crystal	space group	theory	electron band mass [m_e]
EuMnOS	P63mc	DFT (r2SCAN)	1.60
BiFeO3	P4mm	r2SCAN+U	0.38
monoclinic Ba2HIO6	Cm, monoclinic	DFT (r2SCAN)	0.64
orthorhombic Fr2PdPo2	Immm, orthorhombic	r2SCAN+rVV10	0.52
Na2SeF6	P-31m	DFT (r2SCAN)	1.80
monoclinic LaWBO6	P21, monoclinic	DFT (r2SCAN)	2.60
monoclinic Fe2OsBr8 (iron osmium bromide)	C2/m, monoclinic	r2SCAN+U+rVV10	5.70
cubic sodium magnesium fluoride	-	DFT (r2SCAN)	0.56
tetragonal Cm2GeMoO8	I-4, tetragonal	DFT (r2SCAN)	3.90
triclinic YMnW2O8 (yttrium manganese tungsten oxide)	P1, triclinic	r2SCAN+U	6.70
Cs2Pb(NO3)2Cl2	I41/amd	DFT (r2SCAN)	3.50
triclinic MgV2(PO4)2(OH)2	P-1, triclinic	r2SCAN+U	37.00
SrLaGaS4	P21/m	r2SCAN+rVV10	0.62
monoclinic CsLaSiSe4	P21, monoclinic	r2SCAN+rVV10	1.40
monoclinic Rb2Tl2SnCl6 (rubidium thallium tin chloride)	C2/m, monoclinic	r2SCAN+rVV10	0.65
PdIr2O6	P321	DFT (r2SCAN)	3.60